DFT results

Within r²SCAN, PdAu2Ga6 [I4/mmm] is found to have a cell volume per atom of 18 A^3/atom.

ScVCl2F4 [P1, #1] was studied in r2SCAN+U, where its shear modulus μ equals 25 GPa and its E-modulus equals 59 GPa.

TlScTe2 [I4/mcm, #140] was studied in HSE06, where its calculated direct gap E_g^dir equals 1.79 eV.

Within r2SCAN+U, Li2WTcO6 [Pc, #7] is found to have a net spin moment of 0.0 μB/atom.

Within PBE, Rb2PtI6 (rubidium hexaiodoplatinate) [P4/mnc, #128] is found to have a formation energy from the elements of -0.8 eV per atom.

KNbS2 [P-6m2, #187] was studied in r²SCAN, where its net spin moment equals 0.0 μB/atom.

Within r2SCAN+U+rVV10, Fe2Br5F [C2/c, #15] is found to have a formation energy from the elements of -0.9 eV per atom.

Within r²SCAN, TaPdGa [F-43m, #216] is found to have a formation energy from the elements of -0.3 eV per atom.

KFeS2 (potassium dithioferrate) [P21/c, #14] (transition: Néel) was studied in r2SCAN linear response, where its θ_CW (linear response) equals -1805 K, its magnon bandwidth from linear-response theory equals 218 meV and its spin-wave velocity v_sw from linear-response theory equals 83.1 km/s.

CsAu2Bi [I41/amd, #141] was studied in r2SCAN+rVV10, where its net spin moment equals 0.0 μB/atom.

Sc6ZnSiO2 [Fm-3m, #225] was studied in r²SCAN, where its shear modulus μ equals 72 GPa and its E-modulus equals 179 GPa.

Within HSE06, A-site-ordered perovskite LaMn3Cr4O12 is found to have a calculated E_gap of 3.4 eV.

Within r²SCAN, Cs2Be2(SO4)3 [Cm, #8] is found to have a cell volume per atom of 16 A^3/atom.

MnFe2As3 [Cmc21, #36] was studied in r²SCAN, where its net spin moment equals 0.0 μB/atom.

Ba4Gd2Co2O11 [Cm, #8] was studied in r²SCAN, where its formation energy from the elements equals -2.6 eV per atom.

CaMnO2 [P21/m, #11] was studied in r2SCAN+U, where its cell volume per atom equals 12 A^3/atom.